At the HSE06 level, S on O's site next to Sr on Hf's site in monoclinic HfO2 (space group P21/c) (in its lowest form at each charge) (remark: its two charges lie on unlike sites or axes; not checked against measurements) shows a transition level above the valence band top at a hydrostatic volume change of -1.5% (0/-2) of 2.652 eV, a transition level above the valence band top at a hydrostatic volume change of +1.5% (0/-2) of 2.612 eV, a transition level above the valence band top at -2% biaxial strain in the (001) plane (0/-2) of 2.852 eV, a transition level above the valence band top at +2% biaxial strain in the (001) plane (0/-2) of 2.477 eV, a transition level above the valence band top at -1% strain under uniaxial stress along [100] (0/-2) of 2.645 eV and a transition level above the valence band top at +1% strain under uniaxial stress along [100] (0/-2) of 2.610 eV.
At the HSE06 level, the aluminum–vacancy complex (AlSi–VO) in sinoite (Si$_{2}$N$_{2}$O) (in its lowest form at each charge) (remark: not checked against measurements) shows a transition level above the valence band top at a hydrostatic volume change of -1.5% (+1/-1) of 2.076 eV, a transition level above the valence band top at a hydrostatic volume change of +1.5% (+1/-1) of 2.176 eV, a transition level above the valence band top at -2% biaxial strain in the (001) plane (+1/-1) of 2.070 eV, a transition level above the valence band top at +2% biaxial strain in the (001) plane (+1/-1) of 2.316 eV, a transition level above the valence band top at -1% strain under uniaxial stress along [100] (+1/-1) of 2.115 eV and a transition level above the valence band top at +1% strain under uniaxial stress along [100] (+1/-1) of 2.126 eV.
According to HSE06, the aluminum–gallium complex (AlGe–GaGe) in tetragonal GeO$_{2}$ (in its lowest form at each charge) (remark: the supercell may bias an open shell's anisotropy; not checked against measurements) has a transition level above the valence band top at a hydrostatic volume change of -1.5% (0/-1) of 0.218 eV, a transition level above the valence band top at a hydrostatic volume change of +1.5% (0/-1) of 0.256 eV, a transition level above the valence band top at -2% biaxial strain in the (001) plane (0/-1) of 0.219 eV, a transition level above the valence band top at +2% biaxial strain in the (001) plane (0/-1) of 0.266 eV, a transition level above the valence band top at -1% strain under uniaxial stress along [100] (0/-1) of 0.241 eV and a transition level above the valence band top at +1% strain under uniaxial stress along [100] (0/-1) of 0.247 eV.
At the HSE06 level, the silicon–silicon complex (SiZr–SiZr) in baddeleyite (ZrO$_{2}$) (in its lowest form at each charge) (remark: the supercell may bias an open shell's anisotropy; not checked against measurements) shows a transition level above the valence band top at a hydrostatic volume change of -1.5% (+1/0) of 0.913 eV, a transition level above the valence band top at a hydrostatic volume change of +1.5% (+1/0) of 0.947 eV, a transition level above the valence band top at -2% biaxial strain in the (001) plane (+1/0) of 0.855 eV, a transition level above the valence band top at +2% biaxial strain in the (001) plane (+1/0) of 1.050 eV, a transition level above the valence band top at -1% strain under uniaxial stress along [100] (+1/0) of 0.917 eV and a transition level above the valence band top at +1% strain under uniaxial stress along [100] (+1/0) of 0.926 eV.
At the HSE06 level, Al on Si's site next to C on Si's site in alpha-quartz SiO2 (space group P3221) (in its lowest form at each charge) (remark: the supercell may bias an open shell's anisotropy; not checked against measurements) shows a transition level above the valence band top at a hydrostatic volume change of -1.5% (+1/0) of 0.451 eV, a transition level above the valence band top at a hydrostatic volume change of +1.5% (+1/0) of 0.428 eV, a transition level above the valence band top at -2% biaxial strain in the (001) plane (+1/0) of 0.488 eV, a transition level above the valence band top at +2% biaxial strain in the (001) plane (+1/0) of 0.378 eV, a transition level above the valence band top at -1% strain under uniaxial stress along [100] in the most favourable orientation (+1/0) of 0.454 eV and a transition level above the valence band top at +1% strain under uniaxial stress along [100] in the most favourable orientation (+1/0) of 0.426 eV.
According to HSE06, S on C's site next to a vacancy of C in 4H-SiC (space group P63mc) (in its lowest form at each charge) (remark: its two charges lie on unlike sites or axes; not checked against measurements) has a transition level above the valence band top at a hydrostatic volume change of -1.5% (+1/0) of 1.707 eV, a transition level above the valence band top at a hydrostatic volume change of +1.5% (+1/0) of 1.678 eV, a transition level above the valence band top at -2% biaxial strain in the (001) plane (+1/0) of 1.825 eV, a transition level above the valence band top at -1% strain under uniaxial stress along [100] in the most favourable orientation (+1/0) of 1.609 eV and a transition level above the valence band top at +1% strain under uniaxial stress along [100] in the most favourable orientation (+1/0) of 1.616 eV.
At the HSE06 level, silver on the indium site (AgIn) in zinc blende InP (space group F$\bar{4}$3m) (in its lowest form at each charge) shows a transition level above the valence band top at a hydrostatic volume change of -1.5% (-1/-2) of 0.642 eV, a transition level above the valence band top at a hydrostatic volume change of +1.5% (-1/-2) of 0.624 eV, a transition level above the valence band top at -2% biaxial strain in the (001) plane in the most favourable orientation (-1/-2) of 0.636 eV, a transition level above the valence band top at +2% biaxial strain in the (001) plane in the most favourable orientation (-1/-2) of 0.594 eV, a transition level above the valence band top at -1% strain under uniaxial stress along [110] in the most favourable orientation (-1/-2) of 0.630 eV and a transition level above the valence band top at +1% strain under uniaxial stress along [110] in the most favourable orientation (-1/-2) of 0.620 eV.
At the HSE06 level, the bismuth–selenium complex (BiSi–SeSi) in diamond cubic Si (space group Fd$\bar{3}$m) (in its lowest form at each charge) shows a transition level above the valence band top at a hydrostatic volume change of -1.5% (+1/0) of 0.984 eV, a transition level above the valence band top at a hydrostatic volume change of +1.5% (+1/0) of 1.001 eV, a transition level above the valence band top at -2% biaxial strain in the (001) plane in the most favourable orientation (+1/0) of 0.832 eV, a transition level above the valence band top at +2% biaxial strain in the (001) plane in the most favourable orientation (+1/0) of 0.783 eV, a transition level above the valence band top at -1% strain under uniaxial stress along [110] in the most favourable orientation (+1/0) of 0.917 eV and a transition level above the valence band top at +1% strain under uniaxial stress along [110] in the most favourable orientation (+1/0) of 0.964 eV.
At the HSE06 level, gold on the gallium site (AuGa) in zinc blende GaAs (space group F$\bar{4}$3m) (in its lowest form at each charge) (remark: the spin is unsure) shows a transition level above the valence band top at a hydrostatic volume change of -1.5% (0/-1) of 0.381 eV, a transition level above the valence band top at a hydrostatic volume change of +1.5% (0/-1) of 0.378 eV, a transition level above the valence band top at -2% biaxial strain in the (001) plane in the most favourable orientation (0/-1) of 0.358 eV, a transition level above the valence band top at +2% biaxial strain in the (001) plane in the most favourable orientation (0/-1) of 0.182 eV, a transition level above the valence band top at -1% strain under uniaxial stress along [110] in the most favourable orientation (0/-1) of 0.296 eV and a transition level above the valence band top at +1% strain under uniaxial stress along [110] in the most favourable orientation (0/-1) of 0.366 eV.
At the HSE06 level, Hf on Al's site next to a vacancy of O in α-Al2O3 (space group R-3c) (in its lowest form at each charge) (remark: the supercell may bias an open shell's anisotropy; not checked against measurements) shows a transition level above the valence band top at a hydrostatic volume change of -1.5% (+1/0) of 5.499 eV, a transition level above the valence band top at a hydrostatic volume change of +1.5% (+1/0) of 5.446 eV, a transition level above the valence band top at -2% biaxial strain in the (001) plane (+1/0) of 5.384 eV, a transition level above the valence band top at +2% biaxial strain in the (001) plane (+1/0) of 5.315 eV, a transition level above the valence band top at -1% strain under uniaxial stress along [100] in the most favourable orientation (+1/0) of 5.427 eV and a transition level above the valence band top at +1% strain under uniaxial stress along [100] in the most favourable orientation (+1/0) of 5.427 eV.
At the HSE06 level, the scandium–vacancy complex (ScHf–VO) in ordered Hf$_{0.5}$Zr$_{0.5}$O$_{2}$ (space group Pc) (an ordered alloy, in its lowest form at each charge) (remark: the supercell may bias an open shell's anisotropy; its two charges lie on unlike sites or axes; not checked against measurements) shows a transition level above the valence band top at a hydrostatic volume change of -1.5% (0/-1) of 4.258 eV, a transition level above the valence band top at a hydrostatic volume change of +1.5% (0/-1) of 4.293 eV, a transition level above the valence band top at -2% biaxial strain in the (001) plane (0/-1) of 4.333 eV, a transition level above the valence band top at +2% biaxial strain in the (001) plane (0/-1) of 4.237 eV, a transition level above the valence band top at -1% strain under uniaxial stress along [100] (0/-1) of 4.267 eV and a transition level above the valence band top at +1% strain under uniaxial stress along [100] (0/-1) of 4.279 eV.